First-principles data

- CoSb3Se3S5 (space group Cm): LDA electronic density of states near the Fermi level (within about 0.4 eV) 0.472 states/eV per atom
- monoclinic Sc4Co2Sn5 (space group C2/m), in the Y4Co2Sn5 lattice: HSE06 electronic density of states near the Fermi level (within about 0.4 eV) 0.430 states/eV per atom
- rhombohedral Pt3O8 (space group R-3), (0001)-plane biaxial strain: -1%: revTPSS electronic density of states near the Fermi level (within about 0.4 eV) 0.613 states/eV per atom
- orthorhombic NbW2MoS8 (space group Pmm2): GFN1-xTB (tight binding) electronic density of states near the Fermi level (within about 0.4 eV) 0.391 states/eV per atom, G_Hill 27.05 GPa, polycrystalline Young's modulus (Hill) 70.14 GPa, Poisson's ratio (Voigt–Reuss–Hill average) 0.297
- cubic Pd3Mg7 (space group Im-3m): TM (remark: doubtful) electronic density of states near the Fermi level (within about 0.4 eV) 0.381 states/eV per atom
- monoclinic Ru4CoIr7 (space group C2), ε = -3.6% along [010], all other strain components zero: LDA electronic density of states near the Fermi level (within about 0.4 eV) 0.952 states/eV per atom
- monoclinic Ge2Si7C3 (space group Cm): PBEsol electronic density of states near the Fermi level (within about 0.4 eV) 0.140 states/eV per atom
- orthorhombic Nb5B6 (space group Cmmm), +1.5% strain applied along the [010] axis: PBEsol electronic density of states near the Fermi level (within about 0.4 eV) 0.294 states/eV per atom, strain energy per atom 3.491 meV atom⁻¹, applied uniaxial stress (σ > 0 for tension) 7.075 GPa
- orthorhombic MgAgZn2Se4 (space group Fmm2): HSE06 electronic density of states near the Fermi level (within about 0.4 eV) 0.446 states/eV per atom
- MnFe3B4 (space group C2/c): MS-B86bl electronic density of states near the Fermi level (within about 0.4 eV) 0.503 states/eV per atom, degree of spin polarisation around EF -31.43 %, largest atomic spin magnetic moment 2.138 Bohr magnetons
- trigonal Sr3PbSn2O9 (space group P-3m1), in the Ba3PbSn2O9 lattice: PBEsol electronic density of states near the Fermi level (within about 0.4 eV) 0.262 states/eV per atom
- monoclinic Ta6FeC3S6 (space group C2/m): r2SCAN (remark: doubtful: a missing or small moment may come from starting with too little spin, or none) electronic density of states near the Fermi level (within about 0.4 eV) 0.306 states/eV per atom
- cubic Ti2O3 (space group Ia-3): LDA electronic density of states near the Fermi level (within about 0.4 eV) 0.843 states/eV per atom, degree of spin polarisation around EF 14.36 %, largest atomic spin magnetic moment 0.730 Bohr magnetons
- tetragonal Ca4Zn2N2BiSb (space group P4/mmm), P4/mmm ordered phase, 0% dissimilar pairs: r2SCAN electronic density of states near the Fermi level (within about 0.4 eV) 0.106 states/eV per atom, energy difference ΔE with respect to the I4/mmm ordered configuration -1.730 meV atom⁻¹
- tetragonal Mg2GdAg (space group I4/mmm): PBEsol electronic density of states near the Fermi level (within about 0.4 eV) 1.161 states/eV per atom, largest atomic spin magnetic moment 6.922 Bohr magnetons
- tetragonal K2ZrTaN6 (space group P4/mmm), P4/mmm ordered phase, 67% dissimilar pairs: r2SCAN+SOC electronic density of states near the Fermi level (within about 0.4 eV) 1.003 states/eV per atom, energy difference ΔE with respect to the Fm-3m ordered configuration 11.39 meV atom⁻¹